First-principles data

Formula; Space group; Functional; Specific surface energy [J/m²]
Rh2 Th5(111) slab; C2/c, #15; r2SCAN; 1.28